According to HSE06 on r2SCAN geometries, a Ga atom (neighbours O at 1.82, 1.85 and 1.86 Å; H at 1.65 Å; nearest metal Ga at 2.98 Å; 1.65 Å from the defect) at an O vacancy holding one H (charge +1; as H on metal; the missing O was bonded to 1 In and 2 Ga; nearest metals Ga at 1.8 Å, In at 1.9 Å, Ga at 2.2 Å, Ga at 3.6 Å and Ga at 3.7 Å) in a-In–Ga–Zn–O with cation ratio In:Ga:Zn = 1:2:1 (remark: such values missed their lab check; a learned potential made the glass; includes a lasting rearrangement of the glass) has a ⁷¹Ga quadrupole coupling constant (C_Q) of -18.4 MHz and an EFG asymmetry parameter η of 0.77.